- low quartz (SiO2), Ga–P defect pair (GaSi–PSi), charge 0, C1 symmetry: HSE06 at r2SCAN's lattice average distance between the defect P atom and 4 neighboring O atoms 1.529 Å